First-principles data

ordered RuGe₀.₅Si₀.₅ (space group No. 4), (100) slab, 14.4-Å-thick slab by PBE => surface energy per unit area 1.76 J m-2
GeCrTe₃ (space group No. 148), 2D form, thickness of 2 layers by r2SCAN => CBM effective mass 0.51 m0
SnSi₂Ge₃ (space group No. 8) by PBEsol (remark: without LO-TO splitting) => highest phonon wavenumber at q = 0 (without LO–TO splitting) 457 cm^-1
HfVSe₄ (space group No. 14) by PBEsol => average volume per atom 21.3 Å3/atom
Cd2Zn4S3Te3 (space group Cm), neutral Te vacancy (site 1 of 3), 36-atom cell, from the pure elements by PBEsol (remark: doubtful: it includes the strain energy of another functional's geometry) => E_form 2.72 eV
Ti₂SiTe₆ (space group No. 12), (010) slab, 7.3-Å-thick slab by revPBE (remark: doubtful: it includes the strain energy of another functional's geometry) => surface energy per unit area 0.22 J m-2
Bi₂O₂Se (bismuth oxyselenide) (space group No. 139), neutral oxygen vacancy (VO), supercell size: 25 atoms by PW91 (remark: doubtful) => calculated widest gap in the density of states around E_F 0.652 eV
Ni₂B (dinickel boride) (space group No. 140), (101) slab, 8.0-Å-thick slab by PBEsol => WF 4.96 eV
ordered WGe₀.₅Si₁.₅ (space group No. 38) by PET-OMAD-S (machine-learned potential) (remark: without LO-TO splitting) => highest phonon wavenumber at q = 0 (without LO–TO splitting) 403 cm^-1
Hf₃CN₂ (space group No. 71), (001) slab, 9.6-Å-thick slab by r2SCAN => N(E) within ~0.2 eV of E_F 0.408 states/eV per atom
ZrTaN₂ (space group No. 187), titanium atom occupying a zirconium lattice site (TiZr), 1-in-9 replacement by PBEsol => ΔE_sub 0.10 eV
Ti₇WC₄ (space group No. 160), neutral carbon self-interstitial (Cᵢ), vs. pure elements, 24 atoms/cell by PBEsol => E_form -2.10 eV
Mg6SbPAs2 (space group Fmm2) by PBE+D3(BJ) => CBM effective mass 0.13 m0
Cs3KAg2SbBi (space group Pm) by PBE => mean K–neighbor distance (15 nearest neighbors) 4.241 angstrom, mean Cs–neighbor distance (15 nearest neighbors) 4.217 angstrom
ordered Hf₀.₅Ti₀.₅Ga₂ (space group No. 119), silicon atom occupying a gallium lattice site (SiGa) (next to 6 Ga, 2 Hf and 4 Ti), 1-in-16 replacement by PBE => N(E) within ~0.4 eV of E_F 0.384 states/eV per atom
InGa3Te2Se2 (space group P3m1), As substituting for Se (next to 3 Ga), 1 in 8 by LDA (remark: doubtful) => total magnetization of the cell 0.118 μ_B, largest single-site spin moment (m_max) 0.029 μ_B